Computed values

compound  space group  theory  theoretical density [g cm⁻³]  avg. NN distance r_NN [Å]  lattice parameter a [Å]  cell length c [Å]  mean distance d_avg of the 9 nearest atoms from the Li site [Å]
Li2B2ZrO6  R-3m, #166  HSE06 hybrid DFT  3.019  1.577  5.100  16.32  2.617